Computed values

Formula; Symmetry; Case; Functional; Result
In13N3; P3m1; -; r2SCAN+rVV10; formation energy per atom -0.01 eV atom⁻¹
Bi₂CdK₄; R-3m, no. 166; -; r2SCAN+rVV10; theoretical band-gap energy 0.70 eV
BaSi₂As₂Te₂; Cccm, no. 66; -; HSE06; theoretical Eg (direct) 1.04 eV
cubic Hf₃N₄; I-43d, no. 220; temperature: 300, bands: hse06, carriers: electrons, doping: 19; strained cells' levels (r2SCAN, without spin-orbit coupling); CBM deformation potential E_def 1.2 eV